copper dialuminide in I4/mcm, point defect K(Al) / r2SCAN (remark: not checked against measurements) / dissolution energy of K with elemental bulk K and Al as reference states 2.69 eV
a-SiO2 with 4.1 surface OH sites per nm², band of the O-H stretch of hydrogen-bonded OH bonded to Si (the higher in wavenumber of 2 such; one mode per cell) at the reacting site before the step O-H* + SiMe3(OMe) → O-SiMe2(OMe)* + CH4, slab model with a cell area of 1.5 nm² / r2SCAN+rVV10 (remark: not checked against measurements; one small patch, and a learned potential made the glass) / integrated IR absorption intensity per cell, polarised along the surface normal 0.3 km/mol
zinc-blende silicon carbide, B(C)–H(i) complex, 3C polytype, charge 0, C2v symmetry, local vibrational mode: the 3rd highest of 3, in a phonon gap / r2SCAN / fractional contribution of the defect's boron atom to the kinetic energy of the mode 0.55 / greater of the fractional contributions to the mode kinetic energy from the 2 Si neighbours 1.94 Å away from the B of the defect 0.08 / kinetic energy fraction of the mode localized on the smaller contributor of the 2 Si neighbors at 1.94 Å from the defect B 0.08 / fractional contribution of the defect's hydrogen atom to the kinetic energy of the mode 0.05 / angle of the mode eigenvector to a ⟨100⟩ axis at the defect's boron atom 0 degrees
beta-silicon nitride in P63/m, Mg(Si)–Si(N) complex, charge 0, spin 1/2, on the N site with 3 Si at a mean 1.73 Å, about Cs symmetry, nucleus: N with 3 Si at 1.72 to 1.76 Å, 1.76 Å from the atom with the most spin, mean of 2 alike / r2SCAN on HSE06 geometries / C_Q(¹⁴N) -2.07 MHz / Voronoi spin population of the atom 0.049 electrons
isolated Al adatom on single-layer MoSe2 / transition-state theory on PBEsol with r2SCAN+rVV10's prefactor (remark: the same calculation in r2SCAN+rVV10 missed its lab check on barriers; the program warned about an electronic state) / rate constant k_hop(25 °C) per path, easiest direction 2.1e+08 s⁻¹ / rate constant k_hop(100 °C) per path, easiest direction 1.6e+09 s⁻¹ / rate constant k_hop(250 °C) per path, easiest direction 1.8e+10 s⁻¹ / rate constant k_hop(400 °C) per path, easiest direction 6.6e+10 s⁻¹
the reaction ScCp3* → Sc(cyclo[CCHCHCHCH])Cp2* + H* on Al/Sc-terminated Al3Sc(111) precovered with 15.3 Al per nm², 2.03 nm² cell / harmonic transition-state theory on rev-vdW-DF2 (remark: this method missed its lab check on clean surfaces' barriers; the surface itself rearranges; the barrier may be too high, as the path starts above the reactants' lowest state; a lower path, on which other bonds change too, may exist; the barrier may be too low, as DFT didn't follow the whole path; may be too fast, as any rise to the separated fragments isn't counted) / log10 of the forward rate constant in s⁻¹ at 200 °C 4.1 / log10 of the forward rate constant in s⁻¹ at 300 °C 5.5 / log10 of the forward rate constant in s⁻¹ at 400 °C 6.5
amorphous In-Ga-Zn-O (In:Ga:Zn = 2:3:1), In atom (bonded to 6 O; 3.74 Å from the defect) at an O vacancy (charge +2; the missing O was bonded to 2 In and 2 Ga; nearest metals Ga at 2.4 Å, In at 2.5 Å, Ga at 2.6 Å, In at 2.9 Å and In at 3.6 Å) / r2SCAN (remark: such values missed their lab check, which had only other elements; a learned potential made the glass; the sign means little, as η is near 1) / C_Q(¹¹⁵In) 293 MHz / EFG asymmetry parameter η 0.96
H2_ads → 2 H_ads on Ru(0001) (NH precoverage = 9.8 nm⁻²), periodic surface cell of 1.02 square nanometres / rev-vdW-DF2 (remark: this method missed its lab check on clean surfaces' barriers; the layer rearranges into a higher form than its reference, and a lower one may exist; getting through the layer probably has a higher barrier) / activation barrier relative to the adsorbed reactant 0.13 eV / reverse activation energy relative to the separately adsorbed products 0.38 eV / apparent activation barrier, referenced to the gas-phase reactant 0.02 eV
unpassivated (10-10) face of wurtzite ZnO, ordered monolayer of C6H6O (R-OH → RO* + H*, R = phenyl, H* on a surface anion), coverage 2.98 molecules nm⁻², 1 per surface cell / optB88-vdW on rev-vdW-DF2 geometries (remark: this kind of calculation missed its lab check; such changes were mostly too negative) / coating-induced work function change Δφ from the vacuum level shift under flat-band conditions -0.64 eV
pristine Co(0001), Cl atom (bonded to 3 Co of the surface) of the adsorbed product of the step BCl3 → BCl2* + Cl*, adsorbed at a surface density of 1.19 × 10¹⁴ per cm² / RPBE ΔSCF on r2SCAN+rVV10 geometries (remark: not checked against measurements; the product may have lower forms) / ΔBE(Cl 2p3/2) vs. Cl bonded to B in BCl3(g) (adsorbate-free surface work function Φ added) -3.25 eV
fluorinated m-ZrO2(-111) with 18.0 F/nm², reaction Zr(CF3COO)3* + F* → Zr vacancy + ZrF(CF3COO)3(g) at a top Zr atom (originally bonded to 6 F; already out on the surface, 6.4 Å from its lattice site), for a reconstructed variant of the surface, lateral cell area 1.33 nm² / RPBE//r2SCAN+rVV10 (remark: not checked against measurements; includes a rearrangement of the surface; the surface has many rebuilt forms, and lower ones may exist; the surface is metastable, as it has a lower form) / desorption energy (E_des) of the etch product 0.47 eV
cobalt disilicide in Fm-3m, added Ga atom, on a Co site, having kicked out the Co atom / r2SCAN (remark: probably only metastable against splitting into two defects) / off-site displacement of Ga relative to the nearest Co site of the defect-free lattice 0.03 Å
bare tetragonal SrTiO3(001), TiO2-ended, ordered monolayer of the sulfonic acid C8H18O3S (R-SO3H → RSO3* + H*, R = octyl, H* on a surface anion) / r2SCAN+rVV10 on rev-vdW-DF2 geometries (remark: this kind of calculation missed its lab check) / optimal packing density among 2.2, 3.3 and 4.95 (lowest energy per molecule) 3.30 molecules/nm²
m-zirconium oxide, Cl(O)–F(O) complex, charge +1, spin 1/2, on the O site with 3 Zr at a mean 2.09 Å and the O site with 3 Zr at a mean 2.09 Å, about C1 symmetry, nucleus: O with 4 Zr at 2.17 to 2.26 Å, 2.17 Å from the atom with the most spin / PBEsol on HSE06 geometries / isotropic ¹⁷O hyperfine constant A_iso 0.81 MHz / ¹⁷O anisotropic HFCC A_aniso (A∥ = A_iso + 2A_aniso) -2.48 MHz / ¹⁷O quadrupolar coupling constant C_Q -0.99 MHz / Voronoi spin population of the atom 0.033 electrons
wurtzite aluminum nitride in P63mc, Be(Al)–H(i) complex, charge -1, spin 1/2, about Cs symmetry, nucleus: N with 4 Al at 1.87 to 1.92 Å and 1 H at 2.14 Å, 2.14 Å from the atom with the most spin / HSE06 (remark: this charge is never the stable one) / isotropic hyperfine parameter A_iso of ¹⁴N 11.0 MHz / dipolar hyperfine coupling T of ¹⁴N (A∥ = A_iso + 2T) 2.95 MHz / C_Q(¹⁴N) 0.14 MHz / EFG asymmetry parameter η 0.16 / Voronoi spin population of the atom 0.052 electrons / integrated s spin density inside the atomic PAW sphere 0.004 electrons
InP cluster model In(OH)2(H2O)-PH2 in the intermediate state of its In–P bond-breaking reaction with OH⁻ in water, 3 further explicit waters, etchant at 1 mol/L, hydrolysis; at this point: with the bond broken and no new group other than water on the metal / B3LYP-D4/C-PCM / internuclear distance of the scissile In–P bond to the leaving group 4.240 Å
titanium mononitride in Fm-3m, point defect Be(N), Δμ_i ≤ 0 and vacancy E_f ≥ 0 as the only bounds on the rich limits, no limits from other compounds / r2SCAN (remark: not checked against measurements) / solution energy of Be under Ti-rich conditions, relative to bulk Be 2.20 eV / solution energy of Be under N-rich conditions, relative to bulk Be 4.42 eV
aqueous [Sc(H2PO4)2(H2O)4]⁺, octahedral, singlet, ligand bound by 2 phosphoryl O, protonated at phosphoryl O ×4; ligand, in any protonation state: phosphate / ωB97M-V/SMD//B3LYP-D4 with no outer waters / HOMO level -10.909 eV / E(LUMO) (may correspond to a diffuse state) 0.363 eV / solvation energy from a continuum solvent model -512.9 kJ mol⁻¹ / total dipole moment (COM origin) 31.86 D
am-In2O3, In atom (bonded to 5 O at 2.07 to 2.22 Å), quenched sample no. 5, free of defects / r2SCAN with semicore states (remark: such values missed their lab check, which had only other elements; a learned potential made the glass) / C_Q(¹¹⁵In) 140 MHz
amorphous In-Ga-Zn-O (In:Ga:Zn = 2:1:3), O atom (bonded to 2 In and 1 Zn; 3.06 Å from the defect) at an O vacancy holding one H (charge -1; as H on metal; the missing O was bonded to 1 In and 2 Zn; nearest metals Zn at 1.2 Å, In at 1.8 Å, Zn at 2.0 Å, Zn at 3.2 Å and Zn at 3.3 Å) / r2SCAN (remark: not checked against measurements; a learned potential made the glass; it may ionize in a larger cell; metals trap two of the electrons, and in HSE06 such forms are almost never as stable as charge +1; without the cell's charged background, about 0.2 eV higher per unit of positive charge; with the core hole its sign may differ) / initial-state oxygen 1s core-electron binding energy minus its mean value in the film without defects -0.91 eV / initial-state chemical shift of the O 1s XPS binding energy from the same atom's defect-free value -0.16 eV
parallel-aligned van der Waals bilayer of MgCl2 atop GaS undergoing the AbbA BcA to AbbA CaB sliding transition, atomic planes listed from the bottom, A/B/C for anions, layers strained to share one in-plane unit cell / HSE06-D3(BJ) on r2SCAN+rVV10 geometries (remark: not checked against measurements) / change in electrostatic potential difference across the slab (vacuum above minus vacuum below) -9.2 mV / switchable P_2D (half the absolute change in vertical dipole per area) 0.041 pC/m
clean GaSb(110), reaction H2O(g) → OH* + H* (dissociative adsorption; OH goes to the Ga atom and H to the Sb atom) at two bonded surface atoms (bare Ga and bare Sb), 1.58 nm² cell / r2SCAN+rVV10 / length of the newly formed O-Ga bond in the product 1.80 Å / length of the newly formed H-Sb bond in the product 1.76 Å
reaction TiCp2* + H* → Ti(Cp)* + CpH* on Si/Ti-terminated Ti5Si3(0001) / harmonic transition-state theory on r2SCAN+rVV10//rev-vdW-DF2 (remark: the same calculation in rev-vdW-DF2 missed its lab check on barriers; run without spin, with rev-vdW-DF2's change with spin added; the program warned about an electronic state; the saddle is only one stage's, and another may be higher; a much lower path may exist; DFT didn't follow the whole path) / 200 °C forward rate constant per site at unit coverages, log10(k/s⁻¹) -12.0 / 300 °C forward rate constant per site at unit coverages, log10(k/s⁻¹) -7.6 / 400 °C forward rate constant per site at unit coverages, log10(k/s⁻¹) -4.6 / base-10 logarithm of the per-site reverse rate constant in s⁻¹ at 300 °C and unit coverages 4.8
an Al vacancy near the interface of SiO2 on the polar faces of Al0.25Ga0.75N, 1.4 Å into the Al0.25Ga0.75N from interface 2, the N face, (000-1), of Al0.25Ga0.75N against SiO2, at a site bonded to 4 N / HSE06 (remark: one site in one model) / net spin magnetic moment in charge state -3 0.00 μ_B / shortest N···N separation across the vacancy, charge state -3 3.37 Å